{"compound": "Ba₂Ca₂SnTe₅", "space_group": "C2, no. 5", "method": "hybrid DFT (HSE06)", "computed least direct gap [eV]": 2.26, "computed band gap with spin-orbit coupling [eV]": 2.12, "density [g/cm³]": 4.94, "energy above competing phases [meV/atom]": 55}